First-principles data

Q: What does rev-vdW-DF2 give for SiGeC2 in Ama2 (remark: doubtful: the cell and its end members may not have kept one structure)?
A: The alloy formation enthalpy from the Ama2 parent compounds SiC and GeC is 62.7 meV per atom.